Simulation summary

According to r²SCAN, FePd₄Ag [Pmmm] has an electronic DOS at the Fermi energy of 0.50 per eV per atom.
According to r²SCAN, Sc2IrZn [Fm-3m] has an electronic DOS at the Fermi energy of 0.51 per eV per atom.
According to r2SCAN+rVV10, Y₆Bi₂SbTe₃ [C2/m] has an electronic DOS at the Fermi energy of 0.39 per eV per atom.
According to r²SCAN, Ti17Al12 [I-43m] has an electronic DOS at the Fermi energy of 0.48 per eV per atom.
At the r²SCAN level, ThHg₂ [P6₃/mmc] shows an electronic DOS at the Fermi energy of 0.26 per eV per atom.
According to r²SCAN, V₂PdPt₉ [P4/mmm] has an electronic DOS at the Fermi energy of 0.94 per eV per atom.
At the r²SCAN level, YbCo₂Al₈ [Pbam] shows an electronic DOS at the Fermi energy of 0.25 per eV per atom.
At the r²SCAN level, ScNiPt₄Ga₂ [P4/mmm] shows an electronic DOS at the Fermi energy of 0.36 per eV per atom.
According to r²SCAN, Ti3Rh [Cmcm] has an electronic DOS at the Fermi energy of 0.62 per eV per atom.
At the r²SCAN level, Hf₂TiNi₂ [Immm] shows an electronic DOS at the Fermi energy of 0.97 per eV per atom.
According to r²SCAN, La₅Mg₃ [P4/mmm] has an electronic DOS at the Fermi energy of 0.89 per eV per atom.
According to r²SCAN, Y₄Zn₅Si₆ [Cmc2₁] has an electronic DOS at the Fermi energy of 0.085 per eV per atom.
At the r²SCAN level, Zr₂PdAu [Pmc2₁] shows an electronic DOS at the Fermi energy of 0.91 per eV per atom.
According to r²SCAN, SrMg₂Si₂ [P2₁/m] has an electronic DOS at the Fermi energy of 0.15 per eV per atom.
According to r2SCAN+U+rVV10, K3Ag2MnCl9 [P-3m1] has an electronic DOS at the Fermi energy of 0.30 per eV per atom.
At the r2SCAN+rVV10 level, Y4AuTe3 [Cmmm] shows an electronic DOS at the Fermi energy of 0.62 per eV per atom.